Relaxed structures from a DFT study of interstitial Li at the As core of the 30° Shockley partial in GaAs (F-43m)

They can include metastable forms and reference structures, such as a clean host or a free molecule. Learned potentials proposed many of the starting structures, and made any amorphous part.

The defect in the dipole's cell (As288Ga288Li), relaxed in r2SCAN:
577
Lattice="21.4436 -19.6645 0.9696 20.3312 19.6645 -0.8532 0 0 16.0337" pbc="T T T"
As 12.497 9.407 -0.362
Ga 28.73 10.249 -0.287
As 17.193 6.131 -0.186
As 24.156 6.129 -0.154
Ga 19.514 6.941 -0.154
Ga 26.462 6.949 -0.206
As 19.491 9.397 -0.166
As 26.432 9.402 -0.211
Ga 14.83 10.215 -0.236
Ga 21.809 10.213 -0.16
As 14.856 12.676 -0.207
Ga 24.131 13.49 -0.153
Ga 17.254 3.675 -0.119
Ga 24.222 3.675 -0.099
As 21.817 12.67 -0.125
Ga 17.187 13.487 -0.135
As 24.171 15.947 -0.078
As 17.252 15.943 -0.047
Ga 19.582 16.776 -0.021
As 12.8 -0.422 0.137
Ga 15.104 0.415 0.062
Ga 26.864 -2.858 0.236
Ga 12.938 -2.88 0.279
As 31.644 -3.587 0.394
Li 9.835 -0.899 0.431
Ga 10.68 -6.162 0.471
Ga 31.625 -6.07 0.493
As 10.642 -3.699 0.47
As 8.381 -6.977 0.597
Ga 6.152 -2.893 0.719
Ga 33.999 -2.81 0.86
As 6.309 -0.427 0.858
Ga 4.023 0.422 0.946
As 41.208 -0.425 1.106
Ga 38.924 0.413 1.167
As 4.239 2.878 1.2
As 34.161 -0.368 1.284
Ga 6.593 3.687 1.268
As 6.644 6.147 1.365
Ga 34.491 3.747 1.506
As 34.531 6.188 1.536
Ga 8.989 6.928 1.551
Ga 11.331 10.253 1.615
As 11.408 2.816 1.69
As 32.192 2.995 1.675
As 13.686 6.127 1.722
Ga 29.911 7.005 1.67
As 29.892 9.445 1.691
Ga 13.732 3.666 1.802
Ga 27.682 3.683 1.849
As 27.625 6.14 1.789
Ga 16.014 6.942 1.803
As 16.001 9.401 1.782
As 22.963 9.393 1.841
Ga 18.326 10.214 1.835
Ga 25.273 10.209 1.804
As 25.266 12.66 1.84
As 18.434 2.857 1.906
As 25.385 2.858 1.909
Ga 20.745 3.671 1.917
As 20.681 6.125 1.858
Ga 22.993 6.939 1.85
As 18.343 12.672 1.871
Ga 20.665 13.491 1.889
As 23.224 -0.419 2.044
As 30.044 -0.41 1.952
Ga 18.568 0.406 2.045
Ga 25.524 0.404 2.007
As 20.72 15.948 1.973
Ga 23.04 16.784 1.953
As 16.27 -0.416 2.08
As 18.731 -16.788 2.21
Ga 21.044 -15.958 2.176
As 21.048 -3.685 2.186
Ga 16.396 -2.868 2.202
Ga 23.36 -2.871 2.189
Ga 11.662 0.412 2.181
As 21.111 -13.502 2.253
Ga 16.502 -12.668 2.311
Ga 23.433 -12.684 2.263
As 16.507 -10.218 2.332
As 23.455 -10.227 2.289
Ga 18.816 -9.405 2.29
Ga 25.781 -9.416 2.332
As 18.794 -6.953 2.27
As 25.772 -6.958 2.305
Ga 14.153 -6.145 2.338
Ga 21.106 -6.139 2.255
As 14.099 -3.694 2.283
As 28.055 -3.68 2.283
Ga 30.374 -2.822 2.32
Ga 11.871 -9.412 2.443
Ga 28.097 -6.137 2.376
Ga 32.168 0.655 2.379
As 30.453 -10.258 2.481
As 11.849 -6.963 2.458
As 32.795 -6.935 2.534
Ga 7.238 -6.187 2.632
Ga 9.532 -2.931 2.587
As 7.244 -3.749 2.704
Ga 35.135 -6.151 2.755
As 35.19 -3.693 2.843
Ga 37.545 -2.892 2.935
As 2.866 -0.415 2.948
Ga 7.468 0.42 2.889
Ga 0.573 0.419 3.017
As 9.634 -0.564 3.087
As 37.784 -0.438 3.151
Ga 35.503 0.364 3.251
As 7.76 2.852 3.283
As 35.618 2.852 3.46
Ga 10.142 3.588 3.613
As 10.158 6.076 3.595
Ga 33.379 7 3.552
As 12.494 9.405 3.648
Ga 31.086 3.851 3.689
As 31.052 6.266 3.678
Ga 12.488 6.928 3.699
Ga 28.737 10.224 3.722
As 14.938 2.843 3.842
As 28.844 2.863 3.841
As 17.193 6.127 3.823
Ga 26.465 6.949 3.799
As 19.49 9.395 3.841
As 26.433 9.399 3.797
Ga 14.826 10.218 3.774
Ga 21.807 10.212 3.849
As 14.848 12.683 3.804
As 21.919 2.854 3.93
Ga 17.253 3.673 3.891
Ga 24.221 3.671 3.907
As 24.16 6.125 3.852
Ga 19.513 6.94 3.855
As 21.814 12.668 3.884
Ga 17.18 13.488 3.878
Ga 24.127 13.49 3.86
As 24.167 15.947 3.938
As 19.763 -0.416 4.049
Ga 22.059 0.401 4.034
Ga 28.917 0.381 3.977
As 17.237 15.946 3.972
Ga 19.567 16.778 3.989
As 26.632 -0.422 4.054
Ga 15.136 0.396 4.097
As 22.19 -16.783 4.172
Ga 17.579 -15.964 4.23
Ga 24.523 -15.958 4.182
As 17.575 -3.688 4.204
As 24.536 -3.692 4.216
Ga 19.877 -2.868 4.177
As 12.852 -0.434 4.193
As 17.644 -13.506 4.299
As 24.591 -13.501 4.267
Ga 19.955 -12.684 4.264
Ga 26.925 -12.688 4.332
As 19.972 -10.228 4.29
Ga 15.35 -9.408 4.345
Ga 22.288 -9.412 4.289
As 15.327 -6.961 4.328
As 22.272 -6.957 4.268
Ga 17.631 -6.14 4.272
Ga 24.592 -6.146 4.294
Ga 12.954 -2.889 4.302
Ga 26.853 -2.867 4.251
As 13.046 -10.227 4.42
As 26.954 -10.225 4.351
As 29.3 -6.935 4.408
As 31.659 -3.585 4.398
Ga 29.289 -9.409 4.459
Ga 10.71 -6.206 4.512
Ga 31.63 -6.069 4.499
As 10.689 -3.773 4.543
As 8.396 -7 4.61
Ga 6.145 -2.88 4.741
Ga 34.037 -2.847 4.853
As 6.289 -0.415 4.882
Ga 32.251 0.651 4.862
Ga 4.012 0.423 4.981
As 41.166 -0.421 5.119
Ga 38.874 0.414 5.199
As 4.232 2.88 5.216
As 34.372 -0.433 5.278
Ga 6.586 3.688 5.28
As 6.641 6.147 5.378
Ga 34.511 3.752 5.479
As 34.538 6.191 5.535
As 32.228 2.975 5.638
Ga 8.986 6.93 5.56
Ga 11.328 10.254 5.624
As 11.38 2.771 5.697
As 13.676 6.104 5.729
Ga 29.906 7.004 5.712
As 29.894 9.438 5.716
Ga 13.717 3.635 5.806
Ga 27.673 3.683 5.828
As 27.619 6.138 5.798
Ga 16.005 6.93 5.81
As 15.996 9.391 5.788
As 22.962 9.39 5.848
Ga 18.322 10.205 5.842
Ga 25.272 10.202 5.813
As 25.262 12.651 5.849
As 30.242 -0.352 5.949
As 18.446 2.857 5.912
As 25.378 2.856 5.917
Ga 20.753 3.672 5.925
As 20.684 6.125 5.865
Ga 22.996 6.937 5.856
As 18.339 12.663 5.877
Ga 20.659 13.485 5.896
Ga 18.625 0.408 6.048
Ga 25.488 0.401 6.042
As 20.708 15.942 5.977
Ga 23.022 16.78 5.958
As 16.35 -0.426 6.076
As 23.199 -0.423 6.066
As 18.718 -16.787 6.222
Ga 21.035 -15.957 6.186
As 21.045 -3.687 6.195
Ga 16.427 -2.879 6.209
Ga 23.356 -2.874 6.199
Ga 11.622 0.352 6.204
As 21.106 -13.5 6.262
Ga 16.507 -12.667 6.315
Ga 23.429 -12.68 6.271
As 16.509 -10.219 6.34
As 23.455 -10.222 6.298
Ga 18.817 -9.405 6.298
Ga 25.782 -9.409 6.345
As 18.794 -6.954 6.279
As 25.779 -6.949 6.315
Ga 14.175 -6.168 6.345
Ga 21.105 -6.14 6.264
As 14.139 -3.718 6.282
As 28.077 -3.66 6.288
Ga 30.402 -2.785 6.319
Ga 28.107 -6.122 6.384
As 30.451 -10.258 6.491
Ga 11.892 -9.473 6.451
As 11.893 -7.046 6.457
As 32.79 -6.934 6.545
Ga 7.234 -6.205 6.632
Ga 9.543 -3.021 6.605
As 7.232 -3.766 6.714
Ga 35.129 -6.15 6.774
As 35.173 -3.69 6.877
As 2.823 -0.418 6.948
Ga 37.522 -2.878 6.953
Ga 0.55 0.424 7.012
Ga 7.341 0.417 6.958
As 9.522 -0.628 7.228
As 37.7 -0.417 7.195
Ga 35.405 0.446 7.335
As 7.756 2.842 7.295
As 35.597 2.904 7.481
Ga 10.152 3.586 7.623
As 10.156 6.072 7.601
Ga 33.383 6.97 7.568
Ga 31.087 3.726 7.677
As 31.073 6.175 7.678
Ga 12.487 6.925 7.703
As 12.493 9.402 7.653
Ga 28.728 10.228 7.73
As 14.95 2.846 7.843
As 28.814 2.883 7.84
As 17.196 6.13 7.829
Ga 26.461 6.94 7.811
As 26.43 9.39 7.806
Ga 14.826 10.211 7.78
As 14.851 12.673 7.809
Ga 28.999 0.439 7.913
As 21.921 2.853 7.942
Ga 17.262 3.677 7.893
Ga 24.223 3.673 7.917
As 24.155 6.125 7.862
Ga 19.515 6.941 7.862
As 19.489 9.395 7.85
Ga 21.805 10.209 7.856
As 21.807 12.664 7.892
Ga 17.181 13.484 7.881
Ga 24.119 13.483 7.865
As 24.143 15.936 7.942
As 26.698 -0.41 8.033
As 17.241 15.941 7.969
Ga 19.567 16.776 7.995
As 12.964 -0.462 8.121
As 19.761 -0.418 8.078
Ga 15.212 0.405 8.059
Ga 22.051 0.401 8.06
As 22.184 -16.781 8.18
Ga 17.576 -15.956 8.245
Ga 24.516 -15.95 8.191
As 17.583 -3.694 8.221
As 24.542 -3.684 8.224
Ga 19.883 -2.87 8.191
As 17.639 -13.499 8.311
As 24.587 -13.496 8.276
Ga 19.952 -12.681 8.275
Ga 26.924 -12.693 8.346
As 19.971 -10.224 8.301
Ga 22.288 -9.408 8.299
As 15.332 -6.972 8.345
As 22.274 -6.952 8.278
Ga 17.635 -6.146 8.286
Ga 24.595 -6.14 8.302
Ga 12.992 -2.92 8.292
Ga 26.862 -2.859 8.253
As 13.049 -10.256 8.445
As 26.953 -10.228 8.363
Ga 15.349 -9.421 8.358
As 29.296 -6.935 8.418
As 31.643 -3.585 8.411
Ga 29.286 -9.41 8.468
Ga 10.738 -6.31 8.481
Ga 31.624 -6.068 8.511
As 10.762 -3.904 8.484
As 8.396 -7.003 8.613
Ga 6.112 -2.893 8.741
Ga 33.999 -2.808 8.877
As 6.147 -0.424 8.906
Ga 3.905 0.44 8.993
As 41.182 -0.424 9.119
Ga 38.905 0.415 9.181
As 4.22 2.884 9.226
As 34.165 -0.366 9.301
Ga 6.593 3.668 9.299
As 6.641 6.133 9.392
Ga 34.491 3.747 9.528
As 34.53 6.187 9.565
Ga 8.986 6.924 9.569
Ga 11.328 10.251 9.631
As 11.431 2.797 9.692
As 32.191 2.994 9.694
As 13.69 6.125 9.733
Ga 29.911 6.995 9.688
As 29.896 9.431 9.708
As 9.581 -0.634 9.793
Ga 13.745 3.665 9.807
As 27.624 6.134 9.807
Ga 16.016 6.942 9.818
As 16 9.4 9.798
Ga 25.274 10.207 9.818
As 18.442 2.858 9.921
As 25.384 2.856 9.927
Ga 20.75 3.673 9.932
Ga 27.681 3.679 9.868
As 20.684 6.126 9.874
Ga 22.995 6.939 9.867
As 22.964 9.392 9.856
Ga 18.324 10.212 9.851
As 18.337 12.669 9.888
As 25.269 12.658 9.85
Ga 20.656 13.487 9.905
As 30.044 -0.409 9.971
Ga 25.523 0.403 10.029
As 20.7 15.943 9.989
Ga 23.014 16.777 9.967
As 16.323 -0.421 10.097
As 23.224 -0.419 10.072
Ga 11.776 0.377 10.068
Ga 18.604 0.408 10.069
As 18.722 -16.787 10.228
Ga 21.034 -15.953 10.194
As 21.049 -3.685 10.21
Ga 16.426 -2.874 10.219
Ga 23.36 -2.871 10.21
As 21.105 -13.499 10.271
Ga 16.501 -12.669 10.333
Ga 23.426 -12.68 10.282
As 23.452 -10.224 10.308
Ga 18.816 -9.406 10.311
As 18.795 -6.953 10.295
As 25.77 -6.956 10.324
Ga 21.106 -6.139 10.276
As 14.141 -3.717 10.298
As 28.054 -3.679 10.301
Ga 30.374 -2.822 10.337
As 16.506 -10.219 10.357
Ga 25.778 -9.414 10.353
Ga 14.173 -6.168 10.355
Ga 28.096 -6.135 10.395
Ga 9.574 -3.02 10.423
Ga 32.17 0.654 10.397
As 30.45 -10.262 10.498
Ga 11.892 -9.471 10.47
As 11.89 -7.043 10.48
As 32.793 -6.936 10.55
Ga 7.242 -6.188 10.634
As 7.256 -3.746 10.697
Ga 35.133 -6.152 10.772
Ga 7.493 0.376 10.834
As 35.188 -3.693 10.861
Ga 37.542 -2.892 10.954
As 2.784 -0.422 10.975
Ga 0.515 0.424 11.043
As 37.783 -0.439 11.174
Ga 35.502 0.364 11.274
As 7.809 2.807 11.291
As 35.616 2.852 11.483
Ga 10.184 3.581 11.625
As 10.167 6.069 11.603
Ga 33.38 7.001 11.588
Ga 31.087 3.851 11.709
As 31.052 6.266 11.699
Ga 12.494 6.93 11.71
As 12.496 9.406 11.662
Ga 28.738 10.225 11.732
As 17.196 6.13 11.838
Ga 26.465 6.95 11.816
As 26.433 9.4 11.812
Ga 14.827 10.219 11.79
As 14.847 12.683 11.821
As 14.942 2.854 11.852
As 21.917 2.854 11.95
As 28.844 2.863 11.86
Ga 17.258 3.676 11.903
Ga 24.22 3.671 11.925
As 24.16 6.126 11.87
Ga 19.515 6.941 11.871
As 19.492 9.396 11.857
Ga 21.808 10.212 11.864
As 21.814 12.668 11.897
Ga 17.179 13.488 11.896
Ga 24.127 13.489 11.867
As 24.167 15.945 11.938
Ga 28.917 0.382 11.997
As 17.235 15.945 11.992
Ga 19.564 16.777 12.012
As 12.85 -0.439 12.133
As 19.756 -0.414 12.089
As 26.633 -0.421 12.074
Ga 15.127 0.406 12.063
Ga 22.054 0.402 12.064
As 22.178 -16.781 12.19
Ga 24.513 -15.951 12.203
As 17.575 -3.685 12.237
As 24.536 -3.691 12.237
Ga 19.878 -2.867 12.203
Ga 17.576 -15.963 12.251
As 17.642 -13.505 12.32
As 24.585 -13.496 12.286
Ga 19.953 -12.683 12.285
As 19.97 -10.227 12.312
Ga 22.287 -9.411 12.309
As 22.272 -6.956 12.289
Ga 17.631 -6.137 12.298
Ga 24.592 -6.144 12.313
Ga 12.967 -2.892 12.283
Ga 26.853 -2.866 12.27
Ga 26.924 -12.694 12.354
As 26.954 -10.229 12.369
Ga 15.349 -9.406 12.372
As 15.326 -6.957 12.362
As 29.3 -6.936 12.424
As 10.703 -3.776 12.442
As 31.659 -3.586 12.416
As 13.046 -10.226 12.471
Ga 29.288 -9.412 12.475
Ga 10.712 -6.211 12.466
Ga 31.63 -6.07 12.516
As 8.398 -6.997 12.613
Ga 6.143 -2.877 12.735
Ga 34.037 -2.849 12.872
As 6.275 -0.412 12.852
Ga 3.997 0.421 12.949
Ga 32.253 0.65 12.881
As 41.156 -0.423 13.158
Ga 38.867 0.413 13.23
As 4.239 2.874 13.222
As 34.373 -0.435 13.3
Ga 6.608 3.652 13.287
As 6.65 6.123 13.387
Ga 34.511 3.752 13.503
As 34.539 6.192 13.565
Ga 8.991 6.921 13.571
Ga 11.329 10.251 13.64
As 11.42 2.803 13.709
As 32.228 2.975 13.658
As 13.688 6.126 13.743
Ga 29.906 7.015 13.729
As 29.891 9.453 13.733
Ga 13.734 3.666 13.818
Ga 27.674 3.688 13.846
As 27.62 6.145 13.816
Ga 16.015 6.942 13.826
As 16.002 9.401 13.804
Ga 25.273 10.206 13.827
As 9.453 -0.589 13.87
As 18.436 2.858 13.931
As 25.379 2.858 13.935
Ga 20.747 3.671 13.943
As 20.682 6.125 13.883
Ga 22.994 6.938 13.873
As 22.963 9.392 13.864
Ga 18.328 10.211 13.859
As 18.346 12.668 13.894
As 25.264 12.656 13.858
Ga 20.667 13.489 13.912
As 30.243 -0.352 13.966
As 20.723 15.945 13.993
Ga 23.042 16.781 13.969
As 16.27 -0.413 14.101
As 23.198 -0.421 14.089
Ga 11.64 0.372 14.106
Ga 18.571 0.408 14.073
Ga 25.487 0.404 14.063
As 18.716 -16.788 14.241
Ga 21.033 -15.957 14.206
As 21.044 -3.686 14.22
Ga 16.4 -2.865 14.23
Ga 23.354 -2.872 14.22
As 21.106 -13.501 14.281
Ga 16.507 -12.664 14.337
Ga 23.428 -12.68 14.292
As 23.456 -10.223 14.316
Ga 18.816 -9.404 14.319
As 18.792 -6.951 14.303
As 25.78 -6.949 14.331
Ga 21.104 -6.139 14.285
As 14.104 -3.69 14.307
As 28.078 -3.66 14.305
Ga 30.403 -2.786 14.336
As 16.508 -10.216 14.365
Ga 25.783 -9.409 14.36
Ga 14.155 -6.142 14.366
Ga 28.109 -6.123 14.401
Ga 9.526 -2.945 14.43
As 30.453 -10.264 14.504
Ga 11.873 -9.412 14.481
As 11.852 -6.964 14.486
As 32.79 -6.936 14.561
Ga 7.235 -6.194 14.635
As 7.244 -3.757 14.702
Ga 35.13 -6.151 14.792
As 35.175 -3.691 14.896
Ga 7.488 0.407 14.895
Ga 37.524 -2.88 14.974
As 2.867 -0.418 14.959
Ga 0.582 0.42 15.034
As 37.701 -0.42 15.224
As 7.785 2.837 15.314
Ga 35.406 0.442 15.357
As 35.6 2.9 15.5
Ga 10.165 3.596 15.63
As 10.164 6.079 15.616
Ga 33.375 6.994 15.585
Ga 31.087 3.732 15.694
As 31.072 6.184 15.695
Ga 12.494 6.932 15.721
Ga 29.001 0.441 15.929
As 14.933 2.859 15.865
As 28.815 2.886 15.857
As 26.702 -0.409 16.049
As 21.917 2.855 15.959
As 19.736 -0.416 16.091
Ga 22.034 0.402 16.075
As 22.195 -16.783 16.193
Ga 24.527 -15.958 16.201
As 17.563 -3.685 16.239
As 24.545 -3.685 16.241
Ga 19.868 -2.868 16.208
Ga 17.579 -15.958 16.264
As 17.643 -13.501 16.329
As 24.593 -13.501 16.29
Ga 19.954 -12.682 16.293
As 19.974 -10.226 16.318
Ga 22.291 -9.409 16.316
As 22.277 -6.954 16.294
Ga 17.623 -6.138 16.303
Ga 24.597 -6.141 16.318
Ga 26.929 -12.696 16.35
As 26.956 -10.231 16.373
Ga 15.342 -9.406 16.375
As 15.316 -6.955 16.363
As 29.298 -6.938 16.433
As 13.035 -10.222 16.463
Ga 29.289 -9.413 16.481
